DFT results

[r2SCAN+U] monoclinic IrV3O9 in No. 15: B/G ratio = 1.71, longitudinal sound velocity = 4.54 km/s, shear-wave speed cs = 2.60 km/s, Debye velocity = 2.89 km/s, characteristic Debye temperature Θ = 346 K, minimum lattice thermal conductivity = 0.88 W m⁻¹ K⁻¹
[r²SCAN] hexagonal Zr3CuAu2Al3 in No. 189: number of electrons in occupied 3p states per Al atom = 2.6, occupied Al 3p band center relative to the Fermi level = -3.37 eV
[r²SCAN] hexagonal BiAuO2 in No. 194: hull distance = 140 meV/atom, cohesive energy per atom = 3.57 eV per atom, ρ = 9.87 g/cm3, formation energy with SOC = -0.593 eV per atom
[r2SCAN shifted to the HSE06 gap] monoclinic LiSnO(AsO4) in No. 15: refractive index at 589 nm nearly normal to the bc plane = 1.73, refractive index at 589 nm for light polarized along b = 1.78, index of refraction at 589 nm for light polarized 3° from the c-axis = 1.78